| Compound | Space group | Case | Theory | Surface formation energy [J m-2] |
|---|---|---|---|---|
| CsCuHfS3 | Cmcm | (110) surface | r²SCAN | 0.5 |
| PtCu2Be9 | P-4m2 | (001) surface | r²SCAN | 2.4 |